Calculations on the band of the antisymmetric Si-Cl stretch of Cl bonded to Si (2 modes per cell) at the reacting site after the step SiCl2(g) + Cl* → SiCl3* (at a surface Si atom) on Cl-covered Si(110) (1.3 nm² cell) with PBEsol (remark: not checked against measurements; the product may have lower forms; rough, from few k-points) yield an IIR per cell (in-plane, x + y) of 380 km/mol.
With PBEsol, we obtain for the band of the antisymmetric deformation of CH3 bonded to Si (6 modes per cell) at the reacting site after the step O-H* + SiMe3Cl → O-SiMe3* + HCl on amorphous SiO2 surface carrying 4.1 × 10¹⁴ OH/cm² (in-plane cell area of 1.5 nm²) (remark: not checked against measurements; one small patch, and a learned potential made the glass; the product may have lower forms) an IR band intensity per simulation cell (electric field along the surface normal) of 8.7 km/mol.